Computed values

We ran r2SCAN+rVV10 on planar-constrained hexagonal h-Al$_{0.75}$Sc$_{0.25}$N doped with Si on 6.25% of cation sites and charge-balanced by 2.08% cation vacancies (zero external stress, random alloy modelled by one Al$_{32}$Sc$_{12}$Si$_{3}$N$_{48}$ SQS) (remark: not checked against measurements) and found that its lattice parameter a is 3.380 Å and its lattice constant c is 4.256 Å.
When GaN (wurtzite), Sr content 4.17% and Sn content 4.17% of cation sites (zero external stress, random alloy modelled by one Ga$_{44}$Sr$_{2}$Sn$_{2}$N$_{48}$ SQS) is calculated with PBEsol (remark: not checked against measurements), the lattice parameter a is 3.227 Å and the lattice constant c is 5.242 Å.
When wurtzite-structure GaN with 8.33% of its cation sites occupied by B ((0001) film, -3% biaxial strain, one Ga$_{44}$B$_{4}$N$_{48}$ SQS) is calculated with LDA (remark: not checked against measurements), the lattice parameter a is 3.008 Å and the lattice constant c is 5.135 Å.
When polar orthorhombic (Pca21) Hf$_{0.5}$Zr$_{0.5}$O$_{2}$ with Ce on 12.5% of the cation sites ((001) film, -2% biaxial strain, one Hf$_{14}$Zr$_{14}$Ce$_{4}$O$_{64}$ SQS) is calculated with LDA (remark: not checked against measurements), the lattice parameter a is 5.125 Å, the b is 4.949 Å and the lattice constant c is 5.154 Å.
When ZrIr (Cmcm) is calculated with r²SCAN, the lattice parameter a is 3.4119 Å, the lattice constant b is 19.7281 Å and the lattice parameter c is 4.3497 Å.
We ran LDA on SrTiO$_{3}$ (perovskite, 8 f.u. cell, 4 Ca in place of Sr) (one quasi-random cell, (001) film at -2% biaxial strain, space group P42mc, pseudocubic axes a ≤ b) (remark: not checked against measurements; for one orientation of the dopants) and found that its lattice parameter a is 3.746 Å, its lattice constant b is 3.746 Å, its lattice parameter c is 3.951 Å and its V/Z is 55.45 Å3.
When ZnO (wurtzite), Na content 8.33% and Y content 8.33% of cation sites (zero external stress, random alloy modelled by one Zn$_{40}$Na$_{4}$Y$_{4}$O$_{48}$ SQS) is calculated with PBEsol (remark: not checked against measurements), the lattice parameter a is 3.313 Å and the lattice constant c is 5.221 Å.
We ran LDA on AlN (wurtzite), Li content 16.7% and V content 16.7% of cation sites (zero external stress, random alloy modelled by one Al$_{32}$Li$_{8}$V$_{8}$N$_{48}$ SQS) (remark: not checked against measurements) and found that its lattice parameter a is 3.153 Å and its lattice constant c is 4.770 Å.